{"formula": "ordered Hf0.5Zr0.5O2", "sg": "Pc", "case": "N_O-C_O associate, polar orthorhombic phase, Hf and Zr in alternate (001) planes, charge 0, spin 1/2, on the O site with 2 Hf and 2 Zr at a mean 2.19 Å and the O site with 2 Hf and 2 Zr at a mean 2.19 Å, about C1 symmetry, nucleus: N with 1 C at 1.43 Å, 2 Zr at 2.15 to 2.17 Å and 2 Hf at 2.41 to 2.56 Å, part of the defect, 1.43 Å from the atom with the most spin", "xc": "r2SCAN on HSE06 geometries", "remark": "the sign means little, as η is near 1", "quadrupole coupling eQVzz/h of ¹⁴N [MHz]": -2.58}
{"formula": "2H-AlN", "case": "Zr_Al-Hf_Al associate, charge 0, spin 1, about Cs symmetry, nucleus: N with 2 Al at 1.82 Å, 1 Hf at 2.10 Å and 1 Zr at 2.11 Å, 2.11 Å from the atom with the most spin", "xc": "r2SCAN on HSE06 geometries", "remark": "the ground state is unsure", "quadrupole coupling eQVzz/h of ¹⁴N [MHz]": -0.61, "net spin on the atom (in its Voronoi cell) [electrons]": 0.120}
{"formula": "wurtzite GaN", "sg": "P6_3mc", "case": "P_N-B_Ga associate, charge +1, spin 1/2, about Cs symmetry, nucleus: N with 1 B at 1.58 Å and 3 Ga at 2.00 to 2.09 Å, 2.87 Å from the atom with the most spin", "xc": "r2SCAN on HSE06 geometries", "remark": "this charge is never the stable one", "quadrupole coupling eQVzz/h of ¹⁴N [MHz]": -1.00, "net spin on the atom (in its Voronoi cell) [electrons]": 0.092}
{"formula": "m-HfO2", "case": "N_i-Sn_Hf associate, charge 0, spin 1/2, about C1 symmetry, nucleus: N with 1 O at 1.32 Å, 1 Sn at 2.09 Å and 2 Hf at 2.25 to 2.41 Å, part of the defect and with the most spin", "xc": "DD-PBE0 on HSE06 geometries", "remark": "the sign means little, as η is near 1", "quadrupole coupling eQVzz/h of ¹⁴N [MHz]": 3.92}
{"formula": "h-BN", "sg": "P63/mmc", "case": "C on N's site next to a vacancy of B, at the measured lattice, charge -1, spin 1/2, about C1 symmetry, nucleus: N with 3 B at 1.44 to 1.47 Å, 2.79 Å from the atom with the most spin", "xc": "r2SCAN on HSE06 geometries", "remark": "a lower, rearranged state exists", "quadrupole coupling eQVzz/h of ¹⁴N [MHz]": -0.59, "net spin on the atom (in its Voronoi cell) [electrons]": 0.031}
{"formula": "β-Si3N4", "sg": "P6_3/m", "case": "Rh_i, charge -2, spin 1/2, about C3h symmetry, nucleus: N with 3 Si at 1.73 to 1.74 Å, 5.43 Å from the atom with the most spin, mean of 6 alike", "xc": "r2SCAN on HSE06 geometries", "remark": "this charge is never the stable one", "quadrupole coupling eQVzz/h of ¹⁴N [MHz]": -2.38, "net spin on the atom (in its Voronoi cell) [electrons]": 0.002}